{"formula": "CNTi2", "sg": "P4/mmm, tetragonal", "case": "(110) surface, 8.6 Å film", "xc": "DFT-PBE", "work function [eV]": 3.50}